DFT results

Formula & Symmetry & System & Functional & Result \\
\hline
Ga5InSr5 & P-6m2, hexagonal & La_Sr defect (5-fold site), 1 in 15 & r2SCAN & unit-cell edge length a 5.790 angstrom; cell length c 10.53 angstrom; average distance from the impurity site to the 5 nearest atoms 3.251 angstrom; ΔV_atom/V_atom -0.901 % \\
CuSeO4 & P-1 & H substituting for O (site 2 of 4), 1 in 24 & r2SCAN & unit-cell edge length a 4.819 angstrom; b lattice parameter 5.123 angstrom; cell length c 7.448 angstrom; ΔV_atom/V_atom 0.102 % \\